crystal & space group & functional & remark & excess enthalpy over a mechanical mixture of P-31m GaSiO3 and P-31m AlSiO3 [meV atom⁻¹] \\
\hline
ordered Al0.5Ga0.5SiO3 & P31m & PBEsol+D3(BJ) & doubtful: it includes the strain energy of another functional's geometry & -18.30 \\